Na2U3O20P4 (space group P-1); r2SCAN meta-GGA; mean atomic volume 15 Å³ per atom